Computed values

triclinic AuO₈P₂Tc [P1̄] by r2SCAN meta-GGA => Tc-site V_zz 5.04 ×10²¹ V/m², Tc quadrupolar asymmetry parameter η_Q 0.81, magnitude of the Tc quadrupole coupling constant 15.7 MHz, highest nuclear quadrupole resonance frequency of technetium 2.47 MHz, P-site V_zz -2.23 ×10²¹ V/m², P quadrupolar asymmetry parameter η_Q 0.77